* InAl₃As₄ (P-43m, cubic), P at the Al position, alloy with an ordered atomic arrangement: HSE zero-phonon transition energy for hole capture by the q = 0 defect 1.16 eV, Franck–Condon relaxation energy on hole trapping by the 0 charge state 0.18 eV, average phonon energy for hole capture in charge state 0 30 meV, lower bound on the Huang–Rhys factor S for hole capture in charge state 0 5.9, ΔEb (classical, nonradiative hole capture, q = 0) 1.37 eV, Eem (radiative h⁺ capture, initial charge 0) 0.98 eV
* zircon-type hafnium orthosilicate, Cu interstitial: DD-RSH-CAM (remark: a lower state may be missing; the carriers may be the host's own; this method missed its lab check on levels) ZPL energy for electron capture by the +2 charge state 4.78 eV, relaxation energy for electron capture in charge state +2 1.46 eV, average phonon energy for electron capture in charge state +2 73 meV, classical activation energy for non-radiative electron capture by a centre of charge +2 1.90 eV, PL band maximum ħω_max for radiative capture of a CBM electron in charge state +2 3.33 eV, spectral width of the emission at T = 300 K (e⁻ capture, initial q = +2) 0.81 eV
* MgZnSe2 (P-4m2), Re on Mg's site, an ordered alloy: r2SCAN+rVV10 with HSE06 band edges ZPL energy for electron capture by the +2 charge state 1.98 eV, relaxation energy for electron capture in charge state +2 0.24 eV, average phonon energy for electron capture in charge state +2 27 meV, lower limit of the Huang-Rhys parameter for electron capture at q = +2 9.0, classical activation energy for non-radiative electron capture by a centre of charge +2 3.06 eV, spectral width of the emission at T = 300 K (e⁻ capture, initial q = +2) 0.28 eV
* ZnTe (zinc telluride), Bi at the Zn position: DD-RSH-CAM zero-phonon transition energy for hole capture by the q = 0 defect 1.64 eV, Franck–Condon relaxation energy on hole trapping by the 0 charge state 0.40 eV, average phonon energy for hole capture in charge state 0 11 meV, lower bound on the Huang–Rhys factor S for hole capture in charge state 0 36.3, ΔEb (classical, nonradiative hole capture, q = 0) 0.96 eV, Eem (radiative h⁺ capture, initial charge 0) 1.24 eV
* cristobalite-like germanium diselenide (I-42d, tetragonal), Ni interstitial: r2SCAN+rVV10 with HSE06 band edges (remark: a lower state may be missing) zero-phonon transition energy for hole capture by the q = 0 defect 1.35 eV, Franck–Condon relaxation energy on hole trapping by the 0 charge state 0.31 eV, average phonon energy for hole capture in charge state 0 17 meV, lower bound on the Huang–Rhys factor S for hole capture in charge state 0 18.1, ΔEb (classical, nonradiative hole capture, q = 0) 0.88 eV, photoluminescence linewidth at 300 K for recombination of a valence-band hole with the defect in charge state 0 0.30 eV
* cubic boron phosphide, Rh at the B position: HSE (remark: not converged with the cell's size) ZPL energy for electron capture by the +1 charge state 1.15 eV
* zircon-type ZrSiO₄, Ni at the Si position: r2SCAN with HSE06 band edges (remark: this method missed its lab check on levels) zero-phonon transition energy for hole capture by the q = -2 defect 3.68 eV, Franck–Condon relaxation energy on hole trapping by the -2 charge state 0.91 eV, average phonon energy for hole capture in charge state -2 81 meV, lower bound on the Huang–Rhys factor S for hole capture in charge state -2 11.2, ΔEb (classical, nonradiative hole capture, q = -2) 2.12 eV, photoluminescence linewidth at 300 K for recombination of a valence-band hole with the defect in charge state -2 0.67 eV
* GaAl₇N₈ (Cm, monoclinic), Pd at the Al position, chemically ordered alloy, 2a site, 4 N neighbors, mean bond length 1.90 Å: HSE ZPL energy for electron capture by the 0 charge state 2.83 eV, relaxation energy for electron capture in charge state 0 0.56 eV, average phonon energy for electron capture in charge state 0 85 meV, lower limit of the Huang-Rhys parameter for electron capture at q = 0 6.7, classical activation energy for non-radiative electron capture by a centre of charge 0 2.28 eV, PL band maximum ħω_max for radiative capture of a CBM electron in charge state 0 2.26 eV
* MgZn₇Se₈ (F-43m, cubic), Sn at the Se position, ordered alloy, 16e, Zn×4 at 2.47 Å on average: r2SCAN with HSE06 band edges (remark: may be too deep) ZPL energy for electron capture by the +1 charge state 1.31 eV, relaxation energy for electron capture in charge state +1 0.46 eV, average phonon energy for electron capture in charge state +1 21 meV, lower limit of the Huang-Rhys parameter for electron capture at q = +1 21.9, classical activation energy for non-radiative electron capture by a centre of charge +1 0.39 eV, spectral width of the emission at T = 300 K (e⁻ capture, initial q = +1) 0.37 eV
* zinc-blende AlP (F-43m), vanadium (V, which isn't a vacancy) on Al's site: HSE (remark: this method missed its lab check on levels) zero-phonon transition energy for hole capture by the q = -1 defect 2.05 eV, Franck–Condon relaxation energy on hole trapping by the -1 charge state 0.22 eV, average phonon energy for hole capture in charge state -1 44 meV, lower bound on the Huang–Rhys factor S for hole capture in charge state -1 5.1, ΔEb (classical, nonradiative hole capture, q = -1) 3.78 eV, Eem (radiative h⁺ capture, initial charge -1) 1.83 eV
* Ge4SeS3 (P-1), Nb on Ge's site, an ordered alloy, on the 2i site with 3 S neighbours at a mean 2.44 Å: HSE ZPL energy for electron capture by the +1 charge state 1.15 eV
* ferroelectric orthorhombic hafnium dioxide, Mn interstitial: DD-RSH-CAM (remark: a lower state may be missing; this method missed its lab check on levels) ZPL energy for electron capture by the +3 charge state 4.38 eV, relaxation energy for electron capture in charge state +3 1.68 eV, average phonon energy for electron capture in charge state +3 80 meV, lower limit of the Huang-Rhys parameter for electron capture at q = +3 21.1, classical activation energy for non-radiative electron capture by a centre of charge +3 1.09 eV, PL band maximum ħω_max for radiative capture of a CBM electron in charge state +3 2.70 eV
* rhombohedral BaTiO3 (R3m), interstitial Ag: HSE (remark: a lower state may be missing; this method missed its lab check on levels) ZPL energy for electron capture by the +2 charge state 2.23 eV, relaxation energy for electron capture in charge state +2 1.20 eV, average phonon energy for electron capture in charge state +2 68 meV, lower limit of the Huang-Rhys parameter for electron capture at q = +2 17.7, classical activation energy for non-radiative electron capture by a centre of charge +2 0.22 eV, PL band maximum ħω_max for radiative capture of a CBM electron in charge state +2 1.03 eV
* Zn₄SeS₃ (P-43m, cubic), Sn at the Se position, alloy with an ordered atomic arrangement: DD-RSH-CAM zero-phonon transition energy for hole capture by the q = 0 defect 1.89 eV, Franck–Condon relaxation energy on hole trapping by the 0 charge state 0.49 eV, average phonon energy for hole capture in charge state 0 24 meV, lower bound on the Huang–Rhys factor S for hole capture in charge state 0 20.1, ΔEb (classical, nonradiative hole capture, q = 0) 1.00 eV, Eem (radiative h⁺ capture, initial charge 0) 1.40 eV
* HfZrO4 (P21), interstitial Co, an ordered alloy: DD-RSH-CAM (remark: a lower state may be missing; this method missed its lab check on levels) zero-phonon transition energy for hole capture by the q = +1 defect 4.43 eV, Franck–Condon relaxation energy on hole trapping by the +1 charge state 1.13 eV, average phonon energy for hole capture in charge state +1 64 meV, lower bound on the Huang–Rhys factor S for hole capture in charge state +1 17.5, ΔEb (classical, nonradiative hole capture, q = +1) 2.42 eV, Eem (radiative h⁺ capture, initial charge +1) 3.30 eV
* InAl₃P₄ (P-43m, cubic), Ta at the In position, alloy with an ordered atomic arrangement: HSE zero-phonon transition energy for hole capture by the q = 0 defect 1.25 eV, Franck–Condon relaxation energy on hole trapping by the 0 charge state 0.16 eV, average phonon energy for hole capture in charge state 0 44 meV, lower bound on the Huang–Rhys factor S for hole capture in charge state 0 3.5, ΔEb (classical, nonradiative hole capture, q = 0) 1.94 eV, Eem (radiative h⁺ capture, initial charge 0) 1.10 eV
* ZnSe (zinc(II) selenide), Pd at the Zn position: HSE zero-phonon transition energy for hole capture by the q = -1 defect 1.29 eV, Franck–Condon relaxation energy on hole trapping by the -1 charge state 0.26 eV, average phonon energy for hole capture in charge state -1 20 meV, lower bound on the Huang–Rhys factor S for hole capture in charge state -1 13.0, ΔEb (classical, nonradiative hole capture, q = -1) 1.02 eV, Eem (radiative h⁺ capture, initial charge -1) 1.03 eV
* MgAl2O4 spinel (Fd-3m), Y on Al's site: r2SCAN with HSE06 band edges + a polaron self-interaction correction ZPL energy for electron capture by the +1 charge state 6.35 eV, relaxation energy for electron capture in charge state +1 1.24 eV, average phonon energy for electron capture in charge state +1 74 meV, lower limit of the Huang-Rhys parameter for electron capture at q = +1 16.8, classical activation energy for non-radiative electron capture by a centre of charge +1 5.27 eV, spectral width of the emission at T = 300 K (e⁻ capture, initial q = +1) 0.75 eV
* trigonal tellurium (P3₁21, trigonal), P interstitial: HSE (remark: an unsure finite-size correction; a lower state may be missing; a charge may not be stable; this method missed its lab check on levels) zero-phonon transition energy for hole capture by the q = 0 defect 0.36 eV
* Pb₂ZrTiO₆ (PZT 50/50) (R3m, rhombohedral), Ru at the Zr position: DD-RSH-CAM zero-phonon transition energy for hole capture by the q = -1 defect 2.23 eV, Franck–Condon relaxation energy on hole trapping by the -1 charge state 0.94 eV, average phonon energy for hole capture in charge state -1 69 meV, ΔEb (classical, nonradiative hole capture, q = -1) 0.44 eV, Eem (radiative h⁺ capture, initial charge -1) 1.29 eV, photoluminescence linewidth at 300 K for recombination of a valence-band hole with the defect in charge state -1 0.64 eV
* YAG (yttrium aluminum garnet), Re at the Y position: r2SCAN with HSE06 band edges ZPL energy for electron capture by the +2 charge state 3.60 eV, relaxation energy for electron capture in charge state +2 0.83 eV, average phonon energy for electron capture in charge state +2 79 meV, lower limit of the Huang-Rhys parameter for electron capture at q = +2 10.5, classical activation energy for non-radiative electron capture by a centre of charge +2 2.32 eV, spectral width of the emission at T = 300 K (e⁻ capture, initial q = +2) 0.63 eV